First-principles data

Calculations on SnMg₂PBr₃ (space group P2₁/m) with r2SCAN+rVV10 yield a calculated band gap of 1.69 eV.